Simulation summary

crystal  symmetry  method  remark  result
LiNb3O8  P21/c  DFT-PBEsol  -  electronic permittivity 5.68
T′-Nd2CuO4  I4/mmm  revPBE+D3  the same as without the splitting, since it is a metal in revPBE+D3  highest phonon at Γ with LO-TO splitting 506 cm⁻¹